InAgLa (Imm2) by DFT (r2SCAN) -> hyperbolic bandwidth 0.00 eV, average interband contribution to Im(ε) in the 800–2500 nm range 34
MnMg$_4$O$_5$ (C2/m) by r2SCAN+U -> hole eff. mass (18° from ab-plane normal) 2.6 m_0, m$_h$* along b 3.2 m_0, effective mass of holes at 18° to the a-axis 12 m_0
InSc$_2$N (P6$_3$/mmc) by DFT (r2SCAN) -> electric field gradient (EFG) V$_{zz}$ at scandium nuclei 1.18 ×10²¹ V/m², EFG asymmetry (Sc) 0.00, Sc quadrupolar coupling constant C$_Q$ (absolute value) 6.30 MHz, highest NQR transition frequency for Sc 1.35 MHz, electric field gradient (EFG) V$_{zz}$ at indium nuclei -28.6 ×10²¹ V/m², EFG asymmetry (In) 0.00
SnSr$_4$S$_5$ (I4) by r2SCAN+rVV10 -> C$_{11}$ 113 GPa, C$_{12}$ 27.9 GPa, C$_{13}$ 16.9 GPa, C$_{33}$ 117 GPa, C$_{44}$ 21.2 GPa, C$_{66}$ 33.8 GPa